DFT results

Calculations on BaRaSe2 (space group P4/mmm, tetragonal) (1/1 SL) with r²SCAN yield an average volume per atom of 38.5 A^3/atom.
Calculations on Al3BN2Sb2 (space group P3m1, trigonal) with r2SCAN+SOC yield an average volume per atom of 16.7 A^3/atom.